Computed values

According to r2SCAN, intermetallic HfZrNi2Au (space group Cmmm, No. 65) has a computed VBM–CBM gap of 0.0 eV.

According to r2SCAN, the (010) facet of intermetallic TiTaMo3 (space group Fmm2, No. 42) (4.5-Å-thick slab) has a computed VBM–CBM gap of 0.0 eV.